According to DFT-r2SCAN, Lu₂CoSi₃ [#191] has a density of 7.92 g/cm³, a cohesive energy of 5.28 eV/atom and a states at Fermi level of 0.45 per eV per atom.
At the DFT-r2SCAN level, Sr2BiFeO6 [C2/m] shows a volume of 13.2 Å³/atom.
According to DFT-r2SCAN, K₂Cu₃(AsO₄)₃ [#82] has a density of 3.74 g/cm³, an energy above competing phases of 77 meV/atom, a cohesive energy of 4.04 eV/atom and a states at Fermi level of 0.52 per eV per atom.
At the r2SCAN+D4 level, C2HO2NS2 [P21/c] shows a theoretical least direct gap of 3.09 eV.
At the DFT-r2SCAN level, CuAl [#146] shows a formation energy of -0.18 eV/atom. Measurements on CuAl (η2, C2/m) find a formation enthalpy of -39.9 kJ/mol.
At the DFT-PBE level, V₂CrSi [#131] shows a bulk modulus of 212 GPa.
At the DFT-r2SCAN level, YThPt2 [Amm2] shows a formation energy of -1.35 eV/atom.
According to AFQMC on the volume (with the RPA's size correction and r2SCAN+rVV10's curve), CsNa₂Sb [#225] has a volume by AFQMC of 32.07 Å³ per atom and a bulk modulus by AFQMC of 19 GPa.
According to DFT-PBE, TaNiSi [P-62m] has a density of 10.87 g/cm³, a cohesive energy of 6.42 eV/atom and a states at Fermi level of 0.86 per eV per atom.
At the DFT-r2SCAN level, KNaPtAs₂ [#63] shows a density of 5.49 g/cm³ and a cohesive energy of 3.28 eV/atom.
At the DFT-r2SCAN level, EuW₂Si₂C [#123] shows a largest atomic moment of 6.58 μB, a magnetisation of 0.80 T, a size of the spin polarisation at Fermi level of 15 % and a lead of parallel spins over the best other order of 5 meV per magnetic atom.
According to r2SCAN+rVV10, Rb₃AsTe₃ [#2] has a theoretical band gap of 1.64 eV.